Calculated properties

RbSO2H [C2/m], neutral O vacancy defect (v_O) (site 2 of 3), cell size N_atoms = 40 / r²SCAN / mean outward shift of the defect site's first shell of neighbours 0.036 Å / largest shift of a host atom 0.135 Å
Hf3ZrN [Pm-3m], neutral Zr on the Hf site (Zr_Hf), cell size N_atoms = 35 / r²SCAN / mean outward shift of the defect site's first shell of neighbours 0.029 Å / largest shift of a host atom 0.030 Å
MgLaScIn [F-43m], neutral Sc on the La site (Sc_La), cell size N_atoms = 32 / r²SCAN / mean outward shift of the defect site's first shell of neighbours -0.166 Å / largest shift of a host atom 0.204 Å
TiTaNb2N4 [P4mm], neutral N vacancy defect (v_N) (next to 1 Nb, 1 Ta and 4 Ti), cell size N_atoms = 32 / r²SCAN / mean outward shift of the defect site's first shell of neighbours 0.016 Å / largest shift of a host atom 0.053 Å
HfFe4Pd [F-43m], neutral Hf vacancy, 24-atom cell / r²SCAN / mean outward shift of the defect site's first shell of neighbours -0.022 Å / largest shift of a host atom 0.034 Å
FeMn2S4 [Cm], neutral Mn vacancy (4-fold site), 28-atom cell / PBEsol / mean outward shift of the defect site's first shell of neighbours -0.102 Å / largest shift of a host atom 0.361 Å
Li2PbGeCl6 [R3], neutral Ge on the Li site (Ge_Li) (site 2 of 2), cell size N_atoms = 40 / HSE06 / mean outward shift of the defect site's first shell of neighbours 0.116 Å / largest shift of a host atom 0.468 Å
Ga8PAs7 [Cmm2], neutral As-on-Ga antisite (site 4 of 4), 32-atom cell / r²SCAN / mean outward shift of the defect site's first shell of neighbours 0.143 Å / largest shift of a host atom 0.171 Å